DFT results

| crystal | symmetry | case | theory | remark | result |
|---|---|---|---|---|---|
| periodic (001) heterostructure of rutile-structured TiO2 and HfO2 | - | period of 3 + 3 cation planes, relaxed to zero stress, Amm2 symmetry, axes referred to ideal rutile with a ≤ b | LDA | the same calculation in PBEsol on the r2SCAN+rVV10 structure missed its lab check; functionals give different space groups | ion-clamped dielectric constant in the a direction 5.82; ion-clamped dielectric constant along b 5.82; optical permittivity ε_∞ along c 6.59 |
| reaction Hf(N(CH3)2)2(NH2)* → Hf(HN(CH3)2)(N(CH3)2)(NH)* on Hf/N-terminated HfN(100) | - | - | RPBE//rev-vdW-DF2 | the program warned about an electronic state | activation energy (E_a) relative to the adsorbed reactant state 0.62 eV |
| first intermediate in the aqueous cleavage of the Hf-O bond of Hf(OH)3-OZr(OH)3 (a cluster model of doped or mixed HfO2) by HF2⁻ | - | 3 further explicit waters, etchant at 1 mol/L, a path on which the metal first binds the new group; at this point: with the bond whole and a new group other than water on the metal | B3LYP-D4/C-PCM | - | r(Hf–O_leaving) 2.020 Å; interatomic distance between Hf and F in the new bond 2.036 Å; angle subtended at the central atom by the added group and the leaving group 165 degrees |
| Ge(111) with one Cl bonded to every outermost Ge atom | - | etch step H(g) → H (on its neighbour Ge), with none of the surface's bonds parted (the first reaction of H• near the Ge-Ge back bond of (*Ge)3GeCl), A = 1.25 nm² per surface cell | rev-vdW-DF2//r²SCAN+rVV10 | not checked against measurements | pre-reaction adsorption energy, negative for a bound state -0.06 eV; energy of reaction, separated reactants to product -0.53 eV |
| amorphous In-Ga-Zn-O (In:Ga:Zn = 1:1:2) | - | Zn atom (bonded to 4 O; to 3 O without the defect; 3.18 Å from the defect) at an O vacancy (charge 0; the missing O was bonded to 2 Ga and 1 Zn; nearest metals Ga at 1.4 Å, Ga at 1.4 Å, Zn at 2.1 Å, In at 3.1 Å and Zn at 3.2 Å) | HSE06 on r²SCAN geometries | such values missed their lab check; a learned potential made the glass | QCC C_Q for Zn-67 -32.2 MHz |
| CsCu4S3 | P4/mmm, tetragonal | geometry optimized at the r²SCAN level | r²SCAN | - | v_F (Fermi-surface average) 2.53 ×10⁵ m/s |
| polar orthorhombic (Pca21) HfO2 with Sr on 3.12% of the cation sites and compensating vacancies on 1.56% of the O sites | - | (001) film at +3% biaxial strain, one quasi-random Hf31SrO63 cell | HSE06 on r²SCAN+rVV10 geometries | not checked against measurements | theoretical energy gap (counting any defect levels) 5.1 eV |
| Ni in bcc Mo at the Σ = 3 symmetric tilt boundary, GB plane (111), rotation axis [1-10] | - | areal solute density 1/0.69 nm⁻² | PBEsol | only its sign in r2SCAN was checked against measurements | change in Griffith work of interfacial separation per solute atom (Rice-Wang, negative if embrittling), solute at the energetically preferred site on either fracture surface 0.32 eV |